Calculated properties

crystal  symmetry  case  theory  result
CrMg2N3  C2/c, monoclinic  -  PBEsol+SOC  magnetic moment 0.17 μB per atom
CeNI  -  two-dimensional (2D) nanosheet  PBEsol+U  average in-plane Young's modulus of the sheet 117.1 N/m